cristobalite-type GeO2 (space group P4_12_12, no. 92) by LDA -> electron band mass 0.41 m_e
AlB7N8 (space group Cm, no. 8) by PBE+D3(BJ) -> electron band mass 1.61 m_e